r2SCAN+SOC run on MnRhAu2 (space group #119) finished: manganese orbital moment m_orb for S ∥ c = 0.010 μB, orbital moment μL of Mn for spins parallel to the a axis = 0.011 μB
r2SCAN+SOC run on Ni2Rh4IrPt (space group #123) finished: rhodium orbital moment m_orb for S ∥ c = 0.043 μB, iridium orbital moment m_orb for S ∥ c = 0.022 μB, platinum orbital moment m_orb for S ∥ c = 0.053 μB, orbital moment μL of Rh with magnetisation parallel to [110] = 0.049 μB, orbital moment μL of Ir with magnetisation parallel to [110] = -0.008 μB, orbital moment μL of Pt with magnetisation parallel to [110] = 0.015 μB
r2SCAN+SOC run on Ba2Fe2Si2C (space group #12) finished: orbital magnetic moment of iron with spins along [0.36 0 1] = 0.025 μB, orbital magnetic moment of silicon with spins along [0.36 0 1] = -0.002 μB, orbital magnetic moment of iron with spins along [1 0 0.07] = 0.051 μB, orbital magnetic moment of silicon with spins along [1 0 0.07] = -0.002 μB
r2SCAN+SOC run on Zr2CoPd (space group #12) finished: μ_orb of Co (spins ∥ b) = 0.031 μB, orbital moment μL of Co with magnetisation parallel to [101] = 0.041 μB
r2SCAN+SOC run on Y2FeIn (space group P4/mmm) finished: yttrium orbital moment m_orb for S ∥ c = -0.009 μB, orbital moment μL of Y for spins parallel to the a axis = -0.004 μB
r2SCAN+SOC run on La2Fe2Ga (space group Immm) finished: orbital magnetic moment of iron with spins along [1 −0.13 0] = 0.046 μB, iron orbital moment m_orb for S ∥ c = 0.045 μB
r2SCAN+SOC run on YMnSi (space group P4/nmm) finished: manganese orbital moment m_orb for S ∥ c = 0.008 μB, orbital moment μL of Mn for spins parallel to the a axis = 0.012 μB
r2SCAN+SOC run on Ba2IrO5 (space group #62) finished: iridium orbital moment m_orb for S ∥ c = -0.032 μB, orbital moment μL of Ir for spins parallel to the a axis = -0.026 μB
r2SCAN+SOC run on Zr2MnRh (space group #123) finished: zirconium orbital moment m_orb for S ∥ c = -0.022 μB, manganese orbital moment m_orb for S ∥ c = 0.004 μB, orbital moment μL of Zr for spins parallel to the a axis = -0.018 μB, orbital moment μL of Mn for spins parallel to the a axis = -0.002 μB, orbital moment μL of Rh for spins parallel to the a axis = 0.026 μB
r2SCAN+SOC run on Cs2TlFeO4 (space group I-4) finished: iron orbital moment m_orb for S ∥ c = 0.010 μB, orbital moment μL of Fe for spins parallel to the a axis = 0.013 μB
r2SCAN+SOC run on Sr3FeN3 (space group P63/m) finished: nitrogen orbital moment m_orb for S ∥ c = 0.003 μB, orbital moment μL of Fe for spins parallel to the a axis = 0.025 μB, orbital moment μL of N for spins parallel to the a axis = 0.001 μB
r2SCAN+SOC run on Fe2CoAl2B2 (space group #65) finished: orbital moment μL of Fe for spins parallel to the a axis = 0.028 μB, orbital moment μL of Co for spins parallel to the a axis = 0.026 μB, μ_orb of Fe (spins ∥ b) = 0.019 μB, μ_orb of Co (spins ∥ b) = 0.024 μB
r2SCAN+SOC run on FeCuGe4 (space group #140) finished: iron orbital moment m_orb for S ∥ c = 0.032 μB, orbital moment μL of Fe for spins parallel to the a axis = 0.042 μB
r2SCAN+SOC run on Ni4Pt5 (space group #139) finished: nickel orbital moment m_orb for S ∥ c = 0.035 μB, orbital moment μL of Ni for spins parallel to the a axis = 0.043 μB
r2SCAN+SOC run on V2Co2Pd (space group #127) finished: cobalt orbital moment m_orb for S ∥ c = 0.026 μB, orbital moment μL of Co for spins parallel to the a axis = 0.025 μB
r2SCAN+SOC run on TlMnCr2O8 (space group #12) finished: orbital magnetic moment of manganese with spins along [1 −0.03 0.33] = -0.025 μB, orbital magnetic moment of manganese with spins along [−0.20 0.53 1] = -0.005 μB
r2SCAN+SOC run on LaFe4Si4 (space group #87) finished: iron orbital moment m_orb for S ∥ c = 0.058 μB, orbital moment μL of Fe for spins parallel to the a axis = 0.055 μB
r2SCAN+SOC run on FeAuSn2 (space group #164) finished: orbital magnetic moment of iron with spins along [−0.23 −0.45 1] = 0.077 μB, orbital magnetic moment of gold with spins along [−0.23 −0.45 1] = 0.002 μB
r2SCAN+SOC run on CrRh5As (space group #123) finished: chromium orbital moment m_orb for S ∥ c = 0.014 μB, orbital moment μL of Cr for spins parallel to the a axis = 0.019 μB
r2SCAN+SOC run on FeNiPt4 (space group Cmmm) finished: orbital moment μL of Fe for spins parallel to the a axis = 0.061 μB, orbital moment μL of Ni for spins parallel to the a axis = -0.003 μB, iron orbital moment m_orb for S ∥ c = 0.063 μB, nickel orbital moment m_orb for S ∥ c = -0.003 μB
r2SCAN+SOC run on YFeAl5 (space group #123) finished: iron orbital moment m_orb for S ∥ c = 0.037 μB, orbital moment μL of Fe for spins parallel to the a axis = 0.052 μB
r2SCAN+SOC run on Rh2Pd3Pt2 (space group #12) finished: μ_orb of Rh (spins ∥ b) = 0.081 μB, μ_orb of Pt (spins ∥ b) = 0.128 μB, orbital magnetic moment of rhodium with spins along [1 0 0.86] = 0.061 μB, orbital magnetic moment of platinum with spins along [1 0 0.86] = 0.146 μB
r2SCAN+SOC run on CrCuGa2 (space group #123) finished: chromium orbital moment m_orb for S ∥ c = -0.018 μB, orbital moment μL of Cr for spins parallel to the a axis = -0.017 μB
r2SCAN+SOC run on Ni2RuS4 (space group Imma) finished: ruthenium orbital moment m_orb for S ∥ c = 0.007 μB, orbital moment μL of Ru for spins parallel to the a axis = 0.021 μB